First-principles data

[r²SCAN+SOC] Y6Zn5Al in Cmmm, neutral zinc vacancy (V_Zn) (site 3 of 3), 36-atom cell, from the pure elements (remark: doubtful: it includes the strain energy of another functional's geometry): formation energy E_f = 1.4 eV
[GGA-PBEsol] Ba2Au3Sn4Bi in P-4m2, neutral native barium interstitial (Ba_i), 30-atom cell, from the pure elements (remark: doubtful): formation energy E_f = 0.8 eV